We ran r2SCAN molecular dynamics on the recoil ejection of SiBr from the surface of Br-Si(100)(2×1) with one Si-Br bond on each dimer atom (kick along the outward normal to the group SiBr as a whole, which has 3 Si-Si bonds to the surface and whose Si lies 2.10 Å below the highest atom, 1.18 nm² cell at 0 K) (remark: not checked against measurements) and found that its outward kinetic energy left to the SiBr once it has escaped (estimated after a recoil of 17.36 eV) is 7.81 eV.